DFT results

Crystal  Symmetry  System  Method  Remark  Result
Al(CH3CH(CH3)O)Cl* → AlCl* + CH3CH(CH3)O* on the Al-terminated γ-TiAl(110) surface  -  -  rev-vdW-DF2  -  aluminum-oxygen distance in the activated complex (bond being broken) 2.91 Å; magnitude of the TS imaginary frequency with the slab atoms held fixed 60 cm-1; net charge on the adsorbate at the saddle point (Bader partitioning) -1.62 e; ΔZPE‡ (forward) -0.02 eV
bare Si0.5Ge0.5(100) in the p(2×2) buckled-dimer reconstruction  -  SiH4 adsorbed, 1.22 nm² supercell, gas pressure 10 Pa  transition-state theory on HSE06-D3(BJ)//r²SCAN+rVV10  not checked against measurements; one random arrangement of the alloy  log10 of the equilibrium fractional coverage of the molecular (non-dissociated) precursor state at 250 °C, ignoring its reactions -5.6
amorphous InGaO_x (In/Ga = 1/5)  -  O atom (bonded to 3 Ga; 2.65 Å from the defect) at an O vacancy holding two H (charge 0; as two H on metals; the missing O was bonded to 3 Ga; nearest metals Ga at 2.0 Å, Ga at 2.0 Å, Ga at 2.5 Å, Ga at 3.2 Å and Ga at 3.6 Å)  DFT-r2SCAN  not checked against measurements; a learned potential made the glass; with the core hole its sign may differ  initial-state O 1s core-level shift (CLS) from the mean O binding energy in the defect-free film -0.12 eV; initial-state O 1s core-level binding energy shift relative to the same atom in the defect-free structure -0.31 eV
B2 AlRu  Pm-3m  Re dopant on an Al site (ReAl)  DFT-PBEsol  not checked against measurements  isotropic elastic dipole (positive for lattice expansion) 2.9 eV